Computed values

According to RPA@PBEsol//r2SCAN+rVV10, AlCl3 on O-precovered Mo(110) (half monolayer, threefold hollows, 2×1 periodicity) (coverage 0.89 × 10¹⁴ cm⁻², molecular state) (remark: not checked against measurements; counts from the monomer, though the vapour can be largely dimers; at best metastable, as a reacted form is lower in r2SCAN+rVV10) has an adsorption energy E_ads (negative = exothermic) of -1.95 eV.